Relaxed structures from a DFT study of these cases:
- interstitial N in W2C (P-31m)
- a neutral C vacancy in W2C (P-31m); the lowest of the inequivalent C sites
- N trapped at a vacancy of C in W2C (P-31m); the lowest of the inequivalent C sites
- a neutral W vacancy in W2C (P-31m)
- N trapped at a vacancy of W in W2C (P-31m)
- N migration by the interstitial mechanism in W2C (P-31m); at rest N takes a site of C and pushes that atom out

They can include metastable forms, forms that only their symmetry keeps from distorting, and reference structures, such as a clean host or a free molecule. Many lattices were held, and may come from another functional. Learned potentials proposed many of the starting structures, and made any amorphous part.

A supercell (36 C, 1 N and 72 W atoms), relaxed in r2SCAN:
109
Lattice="-10.4679 0 -4.7484 -5.234 9.0655 4.7484 5.234 9.0655 -4.7484" pbc="T T T"
W -6.114 7.549 -8.325
W -3.473 9.059 -8.346
W -6.106 10.478 -8.337
C -5.225 6.048 -7.122
C -7.851 7.556 -7.108
C -2.617 10.565 -7.125
W -4.418 10.535 -6.002
W -6.985 12.156 -6.002
W -6.971 6.049 -5.922
W -4.364 7.571 -5.926
W -6.982 9.061 -5.924
W -1.77 9.076 -5.912
C -7.833 4.546 -4.772
C -5.233 12.087 -4.778
C -2.628 4.546 -4.734
C -10.461 9.07 -4.745
C -5.233 9.089 -4.743
C -0.007 9.069 -4.746
C -7.83 13.586 -4.744
C -2.637 13.586 -4.743
W -6.103 1.509 -3.577
W -3.496 3.031 -3.567
W -8.639 3.071 -3.589
W -6.098 4.528 -3.577
W -0.873 4.539 -3.571
W -11.425 4.581 -3.588
W -3.486 6.044 -3.568
W 1.757 6.045 -3.567
W -8.726 6.059 -3.597
W -11.34 7.558 -3.576
W -6.104 7.573 -3.57
W -0.859 7.564 -3.571
W -8.708 9.075 -3.578
W -3.488 9.072 -3.571
W 1.742 9.063 -3.576
W -11.338 10.559 -3.57
W -0.887 10.584 -3.578
W -8.718 12.084 -3.571
W 1.732 12.076 -3.598
W -11.341 13.595 -3.568
W -0.889 13.591 -3.57
W -8.708 15.098 -3.57
W -3.495 15.106 -3.571
W -6.105 16.602 -3.578
W -6.069 10.573 -3.505
W -3.505 12.121 -3.505
W -6.127 13.567 -3.505
N -10.468 3.021 -2.598
C -2.616 1.514 -2.373
C -5.235 3.021 -2.36
C -10.458 6.049 -2.377
C -5.242 6.049 -2.373
C 0.002 6.041 -2.374
C -13.083 7.553 -2.359
C -7.853 7.553 -2.378
C -2.615 7.559 -2.386
C -7.852 10.564 -2.363
C -2.606 10.581 -2.363
C 2.607 10.582 -2.376
C -10.464 12.083 -2.385
C 0.003 12.086 -2.378
C -5.244 15.116 -2.363
C 0 15.099 -2.373
C -7.851 16.623 -2.378
C -5.234 12.087 -2.202
W -9.532 4.504 -1.253
W -4.364 1.484 -1.181
W -6.973 3.021 -1.176
W -1.741 3.012 -1.173
W -4.37 4.537 -1.174
W 0.862 4.534 -1.173
W -12.215 6.049 -1.176
W -6.992 6.033 -1.179
W -1.746 6.046 -1.176
W -9.593 7.527 -1.164
W -4.354 7.561 -1.177
W 0.85 7.57 -1.181
W -12.187 9.076 -1.181
W -6.991 9.052 -1.155
W -1.732 9.056 -1.17
W -9.609 10.57 -1.17
W 0.895 10.592 -1.164
W -12.209 12.087 -1.176
W -1.727 12.083 -1.155
W -9.593 13.588 -1.176
W 0.888 13.591 -1.178
W -6.983 15.126 -1.155
W -1.754 15.112 -1.177
W -4.359 16.635 -1.17
W -4.342 10.533 -1.137
W -7.026 12.093 -1.137
W -4.332 13.636 -1.138
C -2.638 4.541 -0.023
C -5.24 9.048 0.013
C -10.467 9.057 0.004
C -2.599 13.601 0.015
W -3.49 6.053 1.171
W -6.109 7.557 1.181
W -8.738 9.072 1.178
W -3.494 9.054 1.181
W -6.111 10.572 1.177
W -3.483 12.084 1.177
C -7.856 7.553 2.363
C -2.62 10.575 2.375
C -5.234 12.087 2.371
W -4.361 7.545 3.574
W -6.98 9.063 3.572
W -4.355 10.583 3.575
C -5.231 9.043 4.725

A supercell (36 C, 1 N and 72 W atoms), relaxed in r2SCAN:
109
Lattice="-10.4679 0 -4.7484 -5.234 9.0655 4.7484 5.234 9.0655 -4.7484" pbc="T T T"
W -6.101 7.565 -8.314
W -3.48 9.055 -8.345
W -6.138 10.584 -8.306
C -7.847 7.555 -7.121
W -4.352 10.55 -5.997
W -7.007 12.096 -5.998
W -6.983 6.037 -5.929
W -4.357 7.551 -5.929
W -6.98 9.062 -5.929
W -1.727 9.059 -5.936
C -5.234 12.089 -4.907
C -5.232 9.082 -4.762
C -7.839 13.591 -4.763
C -7.871 4.523 -4.748
C -2.603 4.529 -4.732
C -10.468 9.077 -4.747
C -0.008 9.063 -4.748
W -6.088 1.507 -3.573
W -8.712 2.994 -3.556
W -3.495 3.025 -3.565
W -6.115 4.535 -3.567
W -11.318 4.559 -3.557
W -8.716 6.059 -3.597
W -3.492 6.052 -3.565
W 1.749 6.052 -3.566
W -11.343 7.575 -3.573
W -6.107 7.576 -3.573
W -0.87 7.577 -3.558
W -8.706 9.073 -3.578
W -3.46 9.073 -3.618
W 1.73 9.056 -3.573
W -11.324 10.566 -3.558
W -6.114 10.59 -3.603
W -0.885 10.589 -3.578
W -8.732 12.062 -3.618
W -3.495 12.078 -3.603
W 1.73 12.089 -3.597
W -11.333 13.6 -3.565
W -6.093 13.601 -3.603
W -0.888 13.589 -3.573
W -8.706 15.103 -3.573
W -3.508 15.133 -3.617
W -6.109 16.604 -3.578
W -0.892 4.556 -3.497
C -7.819 1.495 -2.39
C -2.649 1.494 -2.357
C -5.234 3.028 -2.373
C -10.467 6.082 -2.39
C -5.234 6.056 -2.373
C 0 6.083 -2.356
C -7.843 7.568 -2.373
C -2.625 7.568 -2.373
C -13.053 10.56 -2.356
C -7.847 10.581 -2.373
C -2.621 10.581 -2.373
C 2.585 10.56 -2.39
C -10.454 12.091 -2.373
C -5.234 12.089 -2.373
C -0.013 12.091 -2.373
C -10.459 15.106 -2.373
C -5.234 15.106 -2.373
C -0.009 15.106 -2.374
C -7.845 16.61 -2.373
C -2.622 16.609 -2.373
W -4.379 1.506 -1.174
W -6.972 3.024 -1.18
W -1.756 2.993 -1.188
W -4.352 4.535 -1.18
W -9.575 4.557 -1.249
W 0.852 4.559 -1.19
W -12.215 6.051 -1.181
W -6.975 6.052 -1.181
W -1.752 6.059 -1.15
W -9.597 7.576 -1.188
W -4.36 7.576 -1.173
W 0.876 7.576 -1.174
W -12.197 9.056 -1.173
W -1.761 9.073 -1.168
W -9.582 10.589 -1.169
W 0.857 10.567 -1.188
W -9.579 13.589 -1.173
W 0.865 13.6 -1.181
W -1.762 15.102 -1.173
W -4.358 16.605 -1.168
W -7.007 9.073 -1.128
W -4.354 10.59 -1.143
W -12.197 12.089 -1.15
W -6.972 12.078 -1.143
W -1.735 12.062 -1.129
W -4.374 13.601 -1.143
W -6.959 15.133 -1.128
C 0 0.024 0.001
N -0.001 3.024 -0.001
C -7.864 4.529 -0.015
C -2.597 4.523 0.002
C -10.46 9.063 0.002
C -5.235 9.082 0.017
C -2.628 13.591 0.017
C -5.234 12.089 0.161
W -3.485 6.038 1.182
W -6.11 7.551 1.183
W -8.741 9.059 1.19
W -3.486 9.062 1.182
W -6.114 10.55 1.252
W -3.46 12.096 1.252
C -2.62 7.554 2.375
W -4.366 7.565 3.568
W -6.986 9.055 3.598
W -4.33 10.584 3.559

A supercell (36 C, 1 N and 72 W atoms), relaxed in r2SCAN:
109
Lattice="-10.4679 0 -4.7484 -5.234 9.0655 4.7484 5.234 9.0655 -4.7484" pbc="T T T"
W -6.124 10.543 -8.371
W -6.109 7.553 -8.323
W -3.475 9.054 -8.346
C -5.223 6.049 -7.122
C -7.849 7.557 -7.118
C -2.616 7.554 -7.122
W -4.351 10.579 -5.986
W -6.982 12.074 -5.986
W -6.971 6.047 -5.926
W -4.375 7.599 -5.939
W -6.978 9.067 -5.926
W -1.769 9.066 -5.911
C -7.841 4.548 -4.759
C -2.626 4.547 -4.737
C -10.455 9.072 -4.748
C -5.233 9.111 -4.748
C -0.012 9.072 -4.748
N -5.234 12.087 -4.749
C -7.811 13.575 -4.749
C -2.656 13.575 -4.746
W -6.094 1.506 -3.581
W -8.687 3.022 -3.622
W -3.494 3.032 -3.571
W -6.103 4.53 -3.575
W -0.874 4.54 -3.567
W -11.361 4.564 -3.622
W -3.496 6.047 -3.57
W 1.756 6.043 -3.572
W -8.722 6.061 -3.598
W -11.342 7.567 -3.581
W -6.092 7.599 -3.557
W -0.865 7.565 -3.568
W -8.699 9.066 -3.585
W -3.489 9.067 -3.57
W 1.735 9.056 -3.581
W -11.334 10.564 -3.568
W -0.885 10.595 -3.584
W -8.722 12.086 -3.571
W 1.728 12.08 -3.598
W -11.331 13.601 -3.57
W -0.918 13.587 -3.557
W -8.69 15.074 -3.557
W -3.491 15.109 -3.57
W -6.117 16.599 -3.584
W -6.117 10.579 -3.51
W -3.487 12.074 -3.51
W -6.096 13.606 -3.511
C -10.469 3.021 -2.527
C -7.843 1.501 -2.394
C -2.622 1.507 -2.373
C -5.237 3.022 -2.37
C 0 3.021 -2.374
C -5.245 6.049 -2.374
C 0 6.049 -2.374
C -10.463 6.055 -2.393
C -13.084 7.551 -2.37
C -7.851 7.554 -2.374
C -2.619 7.556 -2.377
C -13.079 10.573 -2.373
C -7.859 10.566 -2.354
C -2.604 10.574 -2.353
C 2.604 10.574 -2.394
C -10.464 12.087 -2.377
C 0 12.086 -2.373
C -5.238 15.12 -2.354
C 0 15.096 -2.374
C -5.233 12.086 -2.22
W -4.368 1.498 -1.18
W -6.979 3.02 -1.177
W -1.752 3.019 -1.18
W -9.603 4.54 -1.237
W -4.369 4.537 -1.178
W 0.875 4.54 -1.18
W -12.211 6.044 -1.177
W -7.012 6.008 -1.191
W -1.756 6.042 -1.176
W -9.585 7.533 -1.162
W -4.358 7.553 -1.173
W 0.865 7.565 -1.179
W -12.199 9.065 -1.179
W -1.734 9.056 -1.167
W -9.608 10.571 -1.166
W 0.886 10.596 -1.162
W -12.207 12.097 -1.176
W -9.598 13.595 -1.172
W 0.919 13.587 -1.19
W -1.745 15.111 -1.173
W -4.359 16.632 -1.166
W -6.993 9.054 -1.149
W -4.344 10.543 -1.125
W -7.015 12.087 -1.124
W -1.728 12.08 -1.149
W -4.342 13.629 -1.124
W -6.98 15.126 -1.149
C -2.635 4.533 -0.011
C -5.242 9.049 0.011
C -10.468 9.05 0.001
C -2.598 13.598 0.013
W -3.489 6.046 1.174
W -6.106 7.546 1.179
W -8.736 9.065 1.181
W -3.496 9.055 1.177
W -6.112 10.57 1.181
W -3.482 12.084 1.181
C -7.852 7.551 2.371
W -4.362 7.546 3.57
W -6.972 9.056 3.573
W -4.356 10.57 3.568
C -5.225 9.049 4.738

A supercell (36 C, 1 N and 72 W atoms), relaxed in r2SCAN:
109
Lattice="-10.4679 0 -4.7484 -5.234 9.0655 4.7484 5.234 9.0655 -4.7484" pbc="T T T"
W -6.111 7.555 -8.312
W -3.5 9.05 -8.27
W -6.101 10.524 -8.308
C -5.241 6.037 -7.118
C -7.853 7.555 -7.112
W -1.733 9.051 -5.989
W -4.39 10.563 -5.993
W -7.033 12.148 -5.952
W -6.982 6.022 -5.922
W -4.367 7.542 -5.921
W -6.986 9.069 -5.922
C -2.627 10.57 -4.873
C -5.214 9.076 -4.764
C -0.011 9.072 -4.764
C -10.454 0.007 -4.748
C -7.851 4.51 -4.731
C -2.618 4.533 -4.748
C -10.454 9.058 -4.748
C -7.856 13.598 -4.736
C -2.617 13.582 -4.747
C -7.851 1.522 -4.622
W -3.471 3.033 -3.565
W -6.098 4.544 -3.574
W -0.886 4.53 -3.568
W -8.73 6.048 -3.573
W 1.746 6.047 -3.569
W -3.485 6.056 -3.578
W -11.348 7.529 -3.588
W -0.873 7.544 -3.599
W -6.089 7.568 -3.574
W -8.726 9.074 -3.572
W -3.495 9.088 -3.562
W 1.733 9.075 -3.574
W -11.306 10.579 -3.597
W -6.117 10.589 -3.592
W -0.889 10.551 -3.56
W -8.715 12.095 -3.564
W -3.479 12.073 -3.556
W 1.732 12.075 -3.587
W -11.331 13.593 -3.583
W -6.08 13.582 -3.583
W -0.858 13.607 -3.6
W -8.735 15.089 -3.574
W -3.491 15.087 -3.572
W -6.089 16.61 -3.572
W -6.088 1.508 -3.507
W -8.726 3.053 -3.502
W -11.42 4.549 -3.543
C -2.605 1.515 -2.37
N -10.5 3.04 -2.373
C -5.199 3.043 -2.365
C 0.003 6.041 -2.376
C -10.473 6.051 -2.37
C -5.232 6.052 -2.378
C -13.08 7.553 -2.356
C -7.853 7.556 -2.383
C -2.618 7.554 -2.382
C -7.847 10.575 -2.371
C 2.608 10.577 -2.377
C -10.468 12.088 -2.365
C -5.235 12.089 -2.37
C 0.004 12.083 -2.391
C -5.232 15.096 -2.377
C -7.852 16.579 -2.383
C -2.616 10.577 -2.25
W -4.344 1.5 -1.175
W -6.97 3.039 -1.226
W -1.718 3.006 -1.164
W 0.856 4.535 -1.155
W -9.548 4.555 -1.187
W -4.351 4.552 -1.173
W -6.982 6.046 -1.183
W -1.748 6.032 -1.183
W -12.208 6.061 -1.16
W -4.353 7.548 -1.164
W -9.61 7.56 -1.173
W 0.863 7.552 -1.175
W -1.729 9.035 -1.15
W -12.199 9.092 -1.187
W -6.981 9.062 -1.178
W -4.394 10.571 -1.153
W 0.89 10.595 -1.159
W -12.235 12.081 -1.185
W -6.983 12.1 -1.179
W -1.724 12.118 -1.158
W -9.604 13.588 -1.17
W -4.377 13.599 -1.154
W 0.882 13.589 -1.184
W -6.979 15.087 -1.182
W -1.743 15.112 -1.175
W -4.357 16.615 -1.179
W -9.587 10.582 -1.147
C -2.619 4.537 -0.011
C -10.479 9.072 0.017
C -5.249 9.054 0.002
C -2.615 13.617 -0.001
W -3.477 6.04 1.185
W -6.108 7.551 1.177
W -3.506 9.032 1.159
W -8.717 9.064 1.18
W -6.115 10.589 1.155
W -3.501 12.119 1.155
C -2.617 10.575 2.251
C -5.232 6.042 2.375
C -7.849 7.553 2.375
C -5.236 12.087 2.371
W -4.362 7.537 3.601
W -6.96 9.078 3.573
W -4.344 10.575 3.557

A supercell (36 C, 1 N and 72 W atoms), relaxed in r2SCAN:
109
Lattice="-10.4679 0 -4.7484 -5.234 9.0655 4.7484 5.234 9.0655 -4.7484" pbc="T T T"
C -5.233 9.084 -9.479
W -6.109 7.547 -8.316
W -3.485 9.053 -8.324
W -6.101 10.557 -8.257
W -4.298 10.551 -5.97
W -7.032 12.046 -5.969
W -6.989 6.03 -5.924
W -4.364 7.568 -5.934
W -1.731 9.044 -5.923
W -6.979 9.054 -5.926
N -5.233 12.088 -4.908
C -2.629 4.543 -4.751
C -5.237 9.095 -4.756
C -7.824 13.588 -4.756
C -2.639 13.581 -4.756
C -7.866 4.525 -4.731
C -10.467 9.069 -4.747
C -0.002 9.065 -4.747
C -10.468 3.023 -4.631
W -6.082 1.507 -3.571
W -3.494 3.013 -3.588
W -6.096 4.535 -3.568
W -0.89 4.565 -3.592
W -8.714 6.054 -3.575
W -3.489 6.05 -3.572
W 1.74 6.054 -3.588
W -11.348 7.578 -3.571
W -6.092 7.593 -3.564
W -0.864 7.564 -3.563
W 1.729 9.048 -3.571
W -8.707 9.075 -3.585
W -3.479 9.062 -3.596
W -11.336 10.566 -3.563
W -6.125 10.597 -3.571
W -0.887 10.586 -3.585
W -8.731 12.082 -3.595
W -3.496 12.061 -3.571
W 1.732 12.09 -3.576
W -11.334 13.596 -3.572
W -6.079 13.606 -3.571
W -0.911 13.592 -3.564
W -8.697 15.079 -3.564
W -3.49 15.12 -3.596
W -6.107 16.602 -3.585
W -8.708 3.036 -3.509
W -11.359 4.539 -3.508
C -7.806 1.488 -2.384
C -2.62 1.513 -2.363
C -5.221 3.025 -2.371
C -5.231 6.047 -2.373
C 0.004 6.047 -2.363
C -10.469 6.095 -2.384
C 2.613 7.543 -2.37
C -7.844 7.564 -2.383
C -2.616 7.555 -2.369
C -13.083 10.573 -2.363
C -7.849 10.576 -2.375
C -2.617 10.579 -2.375
C 2.575 10.55 -2.384
C -10.468 12.088 -2.369
C -0.011 12.089 -2.383
C -10.466 15.107 -2.373
C -5.235 15.108 -2.374
C -0.003 15.11 -2.373
C -7.846 16.61 -2.383
C -2.616 16.621 -2.369
C -5.233 12.088 -2.277
W -4.348 1.522 -1.164
W -6.967 3.027 -1.178
W -1.728 3.035 -1.188
W -4.343 4.531 -1.175
W 0.876 4.513 -1.188
W -9.605 4.601 -1.221
W -6.987 6.035 -1.186
W -12.222 6.051 -1.177
W 0.876 7.538 -1.163
W -9.583 7.578 -1.175
W -4.357 7.553 -1.173
W -12.227 9.072 -1.163
W -6.995 9.066 -1.158
W -1.732 9.07 -1.181
W -9.597 10.564 -1.181
W 0.847 10.576 -1.175
W -1.736 12.074 -1.159
W -9.599 13.596 -1.173
W 0.885 13.595 -1.186
W -6.97 15.124 -1.158
W -1.745 15.115 -1.173
W -4.371 16.629 -1.181
W -1.746 6.053 -1.149
W -4.346 10.559 -1.145
W -12.203 12.085 -1.149
W -7.001 12.084 -1.145
W -4.352 13.621 -1.145
C -2.602 4.524 0.018
C -5.236 9.05 -0.003
C -10.465 9.064 0.002
C -2.601 13.605 -0.002
W -3.495 6.052 1.181
W -6.111 7.552 1.176
W -8.734 9.068 1.186
W -3.478 9.066 1.161
W -6.124 10.545 1.156
W -3.452 12.088 1.156
C -5.233 12.088 2.248
C -2.625 7.565 2.378
W -4.369 7.572 3.572
W -6.985 9.059 3.6
W -4.38 10.585 3.56

A supercell (35 C, 1 N and 72 W atoms), relaxed in r2SCAN:
108
Lattice="-10.4679 0 -4.7484 -5.234 9.0655 4.7484 5.234 9.0655 -4.7484" pbc="T T T"
W -6.111 7.545 -8.331
W -3.479 9.065 -8.331
W -6.111 10.586 -8.331
C -5.242 6.053 -7.121
C -7.838 7.552 -7.121
C -2.62 7.566 -7.121
C -7.838 10.579 -7.121
C -2.62 10.564 -7.121
C -5.242 12.078 -7.121
W -6.978 6.045 -5.91
W -4.37 7.57 -5.92
W -6.961 9.065 -5.92
W -1.745 9.065 -5.91
W -4.37 10.561 -5.92
W -6.978 12.086 -5.91
C -7.852 4.53 -4.743
C -2.617 4.533 -4.748
C -5.234 9.065 -4.73
C 0.002 9.065 -4.742
C -7.852 13.6 -4.743
W -6.11 1.502 -3.575
W -8.718 3.03 -3.559
W -3.487 3.025 -3.572
W -11.346 4.525 -3.575
W -6.105 4.529 -3.575
W -0.876 4.533 -3.573
W -8.727 6.042 -3.575
W -3.487 6.04 -3.575
W 1.755 6.042 -3.575
W -11.338 7.558 -3.573
W -6.108 7.551 -3.573
W -0.87 7.552 -3.575
W -8.728 9.065 -3.574
W -3.485 9.065 -3.574
W 1.735 9.065 -3.56
W -11.338 10.573 -3.573
W -6.108 10.58 -3.574
W -0.87 10.579 -3.575
W -8.727 12.088 -3.575
W -3.487 12.091 -3.574
W 1.754 12.088 -3.575
W -11.346 13.606 -3.575
W -6.105 13.602 -3.575
W -0.876 13.598 -3.573
W -8.718 15.1 -3.559
W -3.487 15.106 -3.573
W -6.11 16.628 -3.575
C -5.234 3.015 -2.374
C -10.473 6.04 -2.374
C -5.234 6.039 -2.374
C 0.006 6.04 -2.374
C -7.854 7.552 -2.374
C -2.613 7.552 -2.374
C -7.854 10.578 -2.374
C -2.613 10.578 -2.374
C -10.474 12.091 -2.374
C -5.234 12.091 -2.374
C 0.006 12.09 -2.374
C -5.234 15.116 -2.374
W -4.358 1.502 -1.173
W -6.98 3.025 -1.174
W -1.749 3.031 -1.188
W -9.591 4.533 -1.175
W -4.362 4.529 -1.172
W 0.878 4.525 -1.173
W -12.222 6.042 -1.173
W -6.981 6.04 -1.173
W -1.741 6.042 -1.172
W -9.598 7.552 -1.172
W -4.359 7.551 -1.174
W 0.871 7.558 -1.175
W -12.202 9.065 -1.188
W -6.982 9.065 -1.174
W -1.741 9.065 -1.173
W -9.598 10.579 -1.172
W -4.36 10.579 -1.174
W 0.871 10.573 -1.175
W -12.222 12.088 -1.173
W -6.98 12.09 -1.173
W -1.741 12.088 -1.172
W -9.591 13.598 -1.175
W -4.362 13.602 -1.172
W 0.878 13.606 -1.172
W -6.98 15.106 -1.175
W -1.75 15.1 -1.188
W -4.357 16.628 -1.172
C -7.851 4.533 0.001
C -2.616 4.531 -0.005
C -10.47 9.065 -0.005
C -5.234 9.065 -0.016
C 0 9.065 0
C -2.616 13.6 -0.005
W -3.49 6.045 1.162
W -6.097 7.57 1.173
W -8.721 9.065 1.162
W -3.506 9.065 1.172
W -6.098 10.561 1.173
W -3.49 12.086 1.162
C -5.225 6.053 2.373
C -7.847 7.566 2.374
C -2.629 7.552 2.373
C -7.847 10.564 2.373
C -2.629 10.579 2.373
C -5.225 12.078 2.373
W -4.355 7.544 3.584
W -6.991 9.065 3.584
W -4.355 10.587 3.584
N -5.234 9.065 4.747

A supercell (35 C, 1 N and 72 W atoms), relaxed in r2SCAN:
108
Lattice="-10.4679 0 -4.7484 -5.234 9.0655 4.7484 5.234 9.0655 -4.7484" pbc="T T T"
W -6.102 7.554 -8.322
W -3.556 9.062 -8.296
W -6.104 10.577 -8.326
C -5.232 6.044 -7.112
C -7.85 7.555 -7.121
C -2.618 7.553 -7.122
C -5.235 12.087 -7.122
W -6.979 6.048 -5.917
W -4.36 7.556 -5.917
W -6.977 9.069 -5.92
W -1.68 9.063 -5.947
W -4.397 10.52 -5.947
W -6.968 12.08 -5.915
C -7.853 4.536 -4.763
C -10.467 9.064 -4.747
C -5.238 9.065 -4.732
C 0.002 9.062 -4.733
C -7.854 13.596 -4.748
C -2.616 13.602 -4.733
W -3.501 3.015 -3.579
W -11.329 4.526 -3.579
W -6.107 4.529 -3.579
W -0.876 4.535 -3.577
W -8.726 6.039 -3.574
W -3.476 6.036 -3.571
W 1.743 6.035 -3.57
W -11.333 7.555 -3.569
W -6.111 7.552 -3.578
W -0.881 7.559 -3.576
W -8.732 9.071 -3.57
W -3.478 9.071 -3.573
W 1.748 9.063 -3.577
W -11.337 10.576 -3.58
W -6.099 10.581 -3.576
W -0.883 10.583 -3.573
W -8.72 12.088 -3.577
W -3.491 12.074 -3.573
W 1.744 12.103 -3.57
W -11.345 13.604 -3.57
W -6.12 13.589 -3.571
W -0.872 13.588 -3.576
W -8.724 15.121 -3.579
W -3.49 15.113 -3.577
W -6.109 16.621 -3.578
W -6.072 1.455 -3.547
W -8.692 3.08 -3.548
N -7.851 1.51 -2.374
C -2.62 1.512 -2.364
C -5.234 3.022 -2.373
C -10.469 6.041 -2.364
C -5.234 6.041 -2.383
C -0.001 6.043 -2.373
C -7.852 7.552 -2.373
C -2.621 7.558 -2.371
C -7.852 10.577 -2.374
C -2.618 10.576 -2.362
C 2.618 10.577 -2.383
C -10.473 12.088 -2.376
C -5.23 12.088 -2.371
C -0.002 12.082 -2.371
C -5.237 15.11 -2.383
C -2.619 16.621 -2.373
W -4.365 1.511 -1.168
W -1.745 3.038 -1.176
W -7.01 3.079 -1.199
W -9.595 4.529 -1.168
W -4.373 4.526 -1.167
W 0.871 4.523 -1.17
W -12.227 6.035 -1.176
W -6.977 6.04 -1.172
W -1.744 6.04 -1.17
W -9.592 7.553 -1.169
W -4.37 7.554 -1.177
W 0.863 7.558 -1.177
W -12.225 9.071 -1.173
W -6.972 9.071 -1.177
W -1.743 9.062 -1.166
W -9.604 10.581 -1.17
W -4.366 10.577 -1.165
W 0.875 10.568 -1.177
W -12.212 12.074 -1.173
W -6.983 12.088 -1.17
W -1.743 12.091 -1.166
W -9.582 13.589 -1.176
W -4.357 13.605 -1.176
W 0.874 13.601 -1.169
W -6.979 15.122 -1.168
W -1.744 15.099 -1.177
W -4.367 16.619 -1.172
C -2.617 4.535 0.001
C -10.464 9.064 -0.013
C -5.236 9.064 0
C -7.849 13.596 0.001
C -2.617 13.6 0.002
W -3.491 6.04 1.171
W -6.098 7.559 1.179
W -8.726 9.069 1.174
W -3.492 9.062 1.168
W -6.11 10.568 1.178
W -3.492 12.09 1.168
C -5.234 6.043 2.375
C -2.614 7.558 2.373
C -2.618 10.576 2.364
C -5.233 12.082 2.372
W -4.354 7.558 3.578
W -6.983 9.063 3.579
W -4.352 10.583 3.575
C -5.237 9.062 4.735

A supercell (36 C, 1 N and 71 W atoms), relaxed in r2SCAN:
108
Lattice="-10.4679 0 -4.7484 -5.234 9.0655 4.7484 5.234 9.0655 -4.7484" pbc="T T T"
C -5.231 9.077 -9.469
W -6.091 7.573 -8.305
W -3.48 9.063 -8.313
W -6.15 10.601 -8.344
C -5.233 6.042 -7.111
C -2.598 10.57 -7.108
W -7.003 6.056 -5.933
W -4.358 7.56 -5.922
W -1.759 9.045 -5.887
W -6.962 9.073 -5.928
W -4.357 10.591 -5.917
W -6.958 12.077 -5.895
C -7.875 4.535 -4.767
C 0.04 9.135 -4.844
C -2.62 4.515 -4.725
C -5.22 9.073 -4.743
C -7.83 13.601 -4.743
C -2.589 13.585 -4.731
W -6.133 1.575 -3.646
W -8.721 3.015 -3.574
W -11.392 4.523 -3.567
W -0.869 4.529 -3.579
W -6.127 4.591 -3.631
W -8.727 6.048 -3.571
W -3.486 6.058 -3.598
W 1.72 6.07 -3.59
W -11.343 7.544 -3.581
W -6.117 7.576 -3.579
W -0.861 7.595 -3.553
W -8.727 9.06 -3.568
W -3.437 9.069 -3.607
W 1.714 9.079 -3.619
W -11.342 10.571 -3.568
W -6.106 10.569 -3.568
W -0.819 10.564 -3.607
W -8.71 12.101 -3.555
W -3.5 12.087 -3.57
W -11.334 13.6 -3.565
W -6.098 13.598 -3.57
W -8.719 15.112 -3.573
W -3.465 15.089 -3.556
W -6.099 16.63 -3.577
W -3.463 2.974 -3.534
W 1.71 12.125 -3.48
W -0.852 13.584 -3.525
C -5.257 3.03 -2.532
C -10.475 3.015 -2.385
C -0.003 3.022 -2.362
C -10.47 6.037 -2.37
C -0.01 6.049 -2.37
C -5.237 6.066 -2.393
C -7.856 7.555 -2.363
C -2.622 7.558 -2.373
C 2.601 7.584 -2.405
C -7.845 10.574 -2.373
C -2.588 10.568 -2.393
C 2.604 10.588 -2.376
C -10.471 12.09 -2.368
C -5.231 12.083 -2.367
C -5.226 15.113 -2.384
C -0.009 15.12 -2.366
C -7.844 16.618 -2.377
C -2.641 16.631 -2.36
C -2.669 1.481 -2.307
C -0.009 12.075 -2.221
W -4.4 4.502 -1.261
W -6.938 3.026 -1.218
W -1.735 2.961 -1.186
W -9.542 4.52 -1.203
W 0.86 4.546 -1.172
W -1.775 6.017 -1.194
W -12.203 6.058 -1.164
W -6.984 6.054 -1.171
W -4.346 7.531 -1.159
W -9.606 7.561 -1.173
W 0.886 7.553 -1.173
W -12.194 9.049 -1.179
W -6.975 9.066 -1.162
W -1.768 9.065 -1.156
W -9.595 10.563 -1.185
W -4.353 10.567 -1.17
W -12.222 12.071 -1.162
W -6.977 12.1 -1.179
W -9.579 13.605 -1.18
W -4.363 13.604 -1.166
W -6.983 15.095 -1.182
W 0.903 10.562 -1.122
W -1.78 12.087 -1.134
W 0.903 13.633 -1.135
W -1.746 15.13 -1.138
W -4.366 16.606 -1.139
N -5.238 3.054 -0.005
C -2.659 4.484 -0.045
C -10.445 9.084 0.033
C -5.232 9.057 -0.002
C -0.006 9.055 0.004
C -2.626 13.61 0.021
W -3.479 6.022 1.174
W -6.123 7.55 1.181
W -8.648 9.104 1.151
W -3.505 9.063 1.186
W -6.097 10.578 1.175
W -3.495 12.088 1.179
C -2.615 7.549 2.37
C -2.616 10.568 2.373
W -4.376 7.582 3.566
W -6.966 9.063 3.56
W -4.356 10.557 3.571
